Simulation summary

With PET-OMat-S (machine-learned potential), we obtain for Z-phase NbCrN a heat of formation of -0.69 eV/atom.
With GGA-PBEsol, we obtain for InAl8 [I4/mmm] a N(E) within ~0.2 eV of E_F of 0.430 states/eV per atom, a Voigt–Reuss–Hill shear modulus of 21.41 GPa, a Young's modulus (Voigt–Reuss–Hill average) of 58.59 GPa, a C11 of 93.64 GPa, a C12 of 60.01 GPa and a C13 of 62.13 GPa.
Calculations on a silicon atom occupying an arsenic lattice site (Si_As) in MgPt5As [P4/mmm] (1 in every 4 substituted) with PET-OMat-S (machine-learned potential) yield a substitution energy of -1.21 eV.
Calculations on V substituting for Sn in chalcopyrite ZnSnAs2 [I-42d] (1 in 8) with GGA-PBEsol yield a net magnetic moment of the simulation cell (spin only) of 1 μ_B and a max. atomic spin moment m_s of 1.155 μ_B.
Calculations on the SrCo2Ga5 (100) surface [Immm] (film 5.9 angstroms in thickness) with HSE yield a N(E) within ~0.2 eV of E_F of 0.370 states/eV per atom.
With r²SCAN, we obtain for K2TlVSe4 [I-42m] a heat of formation of -1.05 eV/atom.
With r2SCAN+SOC, we obtain for an aluminum atom occupying a molybdenum lattice site (Al_Mo) in γ-molybdenum monocarbide (1 in every 18 substituted) a N(E) within ~0.4 eV of E_F of 0.305 states/eV per atom.
Calculations on BaAg2Bi2 [P2_1/m] with SCAN+rVV10 (remark: doubtful: it includes the strain energy of another functional's geometry) yield a heat of formation of -0.49 eV/atom.